DFT results

1. ordered W$_{0.75}$Mo$_{0.25}$(010) slab (space group Cmmm, No. 65), film 9.0 angstroms in thickness: EAM (force field) specific surface energy 2.47 J/m^2
2. ReSTe (space group F-43m), (001) surface, 5.1 Å film: r²SCAN (remark: doubtful: it includes the strain energy of another functional's geometry) specific surface energy 0.59 J/m^2
3. calcium aluminum lead silicide (CaAl$_{2}$PbSi) (space group P3m1, No. 156), (11$\bar{2}$0) face, film 4.3 angstroms in thickness: revPBE (remark: doubtful: it includes the strain energy of another functional's geometry) specific surface energy 0.52 J/m^2
4. hafnium platinum germanide (HfPtGe$_{2}$) (space group Pmn2$_{1}$, No. 31), (100) face, film 7.7 angstroms in thickness: GGA-PBE specific surface energy 1.32 J/m^2
5. tetragonal strontium hafnate(100) slab, film 5.7 angstroms in thickness: GGA-PBE (remark: doubtful: it includes the strain energy of another functional's geometry) specific surface energy 1.18 J/m^2
6. Cd (space group Fm-3m), (111) surface, 22.7 Å film: PW91 (remark: doubtful: it includes the strain energy of another functional's geometry) specific surface energy 0.25 J/m^2 [expt.: Cd (phase not stated): mean surface energy = 0.675 J/m² (563 to 573 K)]
7. ordered Sc$_{0.8}$In$_{0.2}$N(001) slab (space group I4/m, No. 87), film 6.8 angstroms in thickness: GGA-PBE specific surface energy 1.07 J/m^2
8. InGa2As3 (space group I-4m2), (100) surface, 4.2 Å film: r²SCAN specific surface energy 0.52 J/m^2
9. OsRuAl$_{4}$ intermetallic (space group C2/m, No. 12), (100) face, film 4.2 angstroms in thickness: MS2 (remark: doubtful: it includes the strain energy of another functional's geometry) specific surface energy 2.05 J/m^2
10. Br1 K1 O3(11$\bar{2}$0) slab (space group R3m, No. 160), film 8.9 angstroms in thickness: PBEsol+D3 (remark: doubtful: it includes the strain energy of another functional's geometry) specific surface energy 0.38 J/m^2
11. Fe1 S1 Te1(100) slab (space group Pmn2$_{1}$, No. 31), film 7.2 angstroms in thickness: GGA-PBEsol (remark: doubtful) specific surface energy 1.20 J/m^2
12. barium strontium oxide (BaSr$_{2}$O$_{3}$) (space group P$\bar{3}$m1, No. 164), (10$\bar{1}$0) face, film 9.6 angstroms in thickness: GGA-PBE (remark: doubtful: it includes the strain energy of another functional's geometry) specific surface energy 1.34 J/m^2